Calculated properties

r2SCAN meta-GGA run on Rh2Co12NiPt (space group I4/mmm) (remark: doubtful: it includes the strain energy of another functional's geometry) finished: energy of mixing from RhCo6Pt and RhCo6Ni in the P4/mmm structure = 5.399 meV/atom